DFT results

1. PtAu3 (#166): Eliashberg theory (on r2SCAN's linear response, with PBEsol's spin-orbit correction) γ (r2SCAN, with SOC correction if any) 4.48 mJ/(mol K²), anisotropic Eliashberg Tc (r2SCAN, with any spin-orbit correction) 0.0 K, electron-phonon coupling constant 0.22, isotropic Eliashberg Tc (r2SCAN, SOC-corrected where applicable) 0.0 K, λ⟨ω²⟩ (r2SCAN, with any SOC correction) 27 meV², ωln 9.5 meV
2. Sc2ZnS (#166), spin-orbit: if heavy: r2SCAN with the coupling to phonons γ (r2SCAN, with SOC correction if any) 7.08 mJ/(mol K²)
3. Ti6ON (#163): r2SCAN with the coupling to phonons γ (r2SCAN, with SOC correction if any) 11.27 mJ/(mol K²)
4. Zr2Ti3Si4 (#14): r2SCAN with the coupling to phonons γ (r2SCAN, with SOC correction if any) 14.83 mJ/(mol K²)
5. Sc5Si3 (#193): r2SCAN with the coupling to phonons γ (r2SCAN, with SOC correction if any) 14.93 mJ/(mol K²)
6. PdAl2 (#225): r2SCAN with the coupling to phonons γ (r2SCAN, with SOC correction if any) 3.68 mJ/(mol K²)
7. Ti6C3O2 (#12): r2SCAN with the coupling to phonons γ (r2SCAN, with SOC correction if any) 10.23 mJ/(mol K²)
8. MgRh3H (#221): r2SCAN with the coupling to phonons γ (r2SCAN, with SOC correction if any) 6.92 mJ/(mol K²)
9. KSrNb2O6 (P4/mmm), spin-orbit: if heavy: r2SCAN with the coupling to phonons γ (r2SCAN, with SOC correction if any) 5.70 mJ/(mol K²)
10. ScHfN2 (R-3m): Eliashberg theory (on r2SCAN's linear response, with PBEsol's spin-orbit correction) γ (r2SCAN, with SOC correction if any) 2.95 mJ/(mol K²), anisotropic Eliashberg Tc (r2SCAN, with any spin-orbit correction) 1.5 K, electron-phonon coupling constant 0.44, isotropic Eliashberg Tc (r2SCAN, SOC-corrected where applicable) 1.3 K, clean-limit London penetration depth (r2SCAN, with any spin-orbit correction) 35 nm, intrinsic coherence length ξ0 (r²SCAN, SOC-corrected where applicable) 689 nm
11. Pd3Te8 (#148): Eliashberg theory (on r2SCAN's linear response, with PBEsol's spin-orbit correction) γ (r2SCAN, with SOC correction if any) 20.22 mJ/(mol K²), anisotropic Eliashberg Tc (r2SCAN, with any spin-orbit correction) 2.3 K, electron-phonon coupling constant 0.64, Tc (isotropic Migdal–Eliashberg) 2.1 K, r2SCAN pairing gap variation over the Fermi surface, with spin-orbit correction if any 46 %, clean-limit London penetration depth (r2SCAN, with any spin-orbit correction) 60 nm
12. ScZr4N4 (#87): r2SCAN with the coupling to phonons γ (r2SCAN, with SOC correction if any) 14.61 mJ/(mol K²)